DFT results

Within r2SCAN, a slab model of the (001) surface of CrW (~13 Å thick ({110} of the parent cubic lattice), outermost Cr replaced by Ti) is found to have a work function of 4.99 eV.
Within r2SCAN+D3(BJ), Bi5SbSe2Te7 (Cm) is found to have an electron effective mass of 0.12 electron masses.
Within PBEsol, the (110) surface of Ag5Pt4 (I4/mmm) (12.0 Å thin film) is found to have a work function of 5.42 eV.
The (010) surface of CdHgSe2 (Cm) (8.7 Å thin film) was studied in HISS, where its calculated band gap equals 1.95 eV.